Computed values

DFT-r2SCAN run on (101)-oriented Rh2BaP2 surface [No. 139], terminated by P over Rh finished: outward relaxation of surface P atoms relative to the slab center = 0.04 Å